AlZn5Ag2 (Pbam); DFT (r2SCAN); ε′(633 nm): -29; imaginary permittivity ε″ at 633 nm: 14
RuMgSi (P4/nmm); DFT (r2SCAN); interband contribution to ε_2 at 3 eV: 11; interband contribution to ε_2 at 5 eV: 7.4
MoYGe3 (P6_3/mmc); DFT (r2SCAN); CIELAB lightness: 76; CIE a*: -1; b* coordinate in CIELAB colour space: -4; chroma (C*_ab): 4
CrCoCuO4 (P4_122); r2SCAN+U; copper 3d occupation number per atom: 9.0; mean energy of the filled copper 3d states measured from the valence band edge: -5.07 eV; cobalt 3d occupation number per atom: 7.1; mean energy of the filled cobalt 3d states measured from the valence band edge: -3.24 eV; chromium 3d occupation number per atom: 4.0; mean energy of the filled chromium 3d states measured from the valence band edge: -2.54 eV
Hf2CP (R-3m); DFT (r2SCAN); hafnium 5d occupation number per atom: 2.9; carbon 2p occupation number per atom: 3.4; centroid of the occupied C 2p PDOS (E_F = 0): -3.66 eV; phosphorus 3p occupation number per atom: 3.8; centroid of the occupied P 3p PDOS (E_F = 0): -3.87 eV
LaRuRh2Ga4 (R-3m); DFT (r2SCAN); formation energy per atom: -0.7 eV per atom
C12H14N2NiO8 (P-1); r2SCAN+rVV10 shifted to the HSE06 gap; zero-frequency electronic refractive index: 1.76; high-frequency dielectric constant: 3.10; real part of the complex refractive index at 589 nm: 1.81; long-wavelength refractive-index anisotropy: 0.443; 589 nm birefringence: 0.512; Abbe number V_d: 21
TaP (P-6m2); DFT (r2SCAN); interband contribution to ε_2 at 0.5 eV: 12; interband contribution to ε_2 at 0.75 eV: 18; interband contribution to ε_2 at 1 eV: 18; interband contribution to ε_2 at 1.25 eV: 18; interband contribution to ε_2 at 1.5 eV: 19; interband contribution to ε_2 at 2 eV: 22
Co4NbYB4 (P4/mmm); DFT (r2SCAN); calculated band gap E_g: 0.0 eV
scheelite-type TcKO4; r2SCAN + SOC; hole-band spin splitting: 0.00 meV; k-linear spin-splitting coefficient of the valence band: 0.00 eV Å; spin splitting of the conduction band: 0.00 meV; CB spin-splitting coefficient α: 0.00 eV Å
NdZn3 (Pnma); DFT (r2SCAN); optical absorption per unit volume of a small spherical particle in water between 400 and 700 nm: 13 μm²/μm³; optical absorption per unit volume of a small spherical particle in water between 700 and 1350 nm: 5.0 μm²/μm³
Rh5NbSi (P4/mmm); DFT (r2SCAN); shortest Rh–Si bond length: 2.41 Å; shortest Nb–Rh bond length: 2.72 Å; shortest Rh–Rh bond length: 2.72 Å
SnTiCa2Si2O10 (P-1); DFT (r2SCAN); Bader partial charge averaged over Ca sites: 1.64 e; Bader partial charge averaged over Ti sites: 2.40 e; Bader partial charge averaged over Sn sites: 2.66 e; Bader partial charge averaged over Si sites: 3.31 e; Bader partial charge averaged over O sites: -1.50 e
GaPt4Si3 (Pm); DFT (r2SCAN); DOS at the Fermi level (SOC included): 0.21 per eV per atom
ScY3La4S8 (R-3m); DFT (r2SCAN); CIELAB lightness: 74; CIE a*: 12; b* coordinate in CIELAB colour space: 30; chroma (C*_ab): 32
Ag2CoLa6 (P2_1/c); DFT (r2SCAN); g(E_F): 0.94 per eV per atom